Q: What does DFT (r2SCAN) give for a near-interface V_O–F defect in the a-Al2O3/β-Ga2O3(-201) stack (3.3 Å from interface 1 on the β-Ga2O3 side) (remark: one site in one model; not checked against measurements)?
A: The binding energy (positive if bound) relative to interstitial F 4.5 Å into the β-Ga2O3 (Fermi level at the VBM of β-Ga2O3) is 4.71 eV, the binding energy (positive if bound) relative to interstitial F 4.5 Å into the β-Ga2O3 (Fermi level at mid-gap of β-Ga2O3) is 4.71 eV and the binding energy (positive if bound) relative to interstitial F 4.5 Å into the β-Ga2O3 (Fermi level at the CBM of β-Ga2O3) is 2.92 eV.